DFT results

Within PBEsol, ReBaN3 (space group Cmcm, No. 63) is found to have a DOS near EF (about ±0.2 eV) of 0.311 states/eV per atom, a Hill-averaged shear modulus GH of 38.45 GPa, a modulus of elasticity (Hill average) of 101.3 GPa, a Poisson's ratio νH in the Hill approximation of 0.318, a longitudinal wave velocity of the polycrystalline aggregate of 4.332 km s⁻¹ and a transverse acoustic velocity vT in polycrystalline form of 2.239 km s⁻¹.